Simulation summary

orthorhombic AlCa₃ in Pnma, orthorhombic | r²SCAN | rms group velocity of electrons at the Fermi energy 2.63 10⁵ m/s | plasma frequency along the a axis 1.14 eV | b-axis plasma frequency 1.26 eV | c-axis plasma frequency 1.42 eV
cubic triniobium tin | r²SCAN | rms group velocity of electrons at the Fermi energy 2.63 10⁵ m/s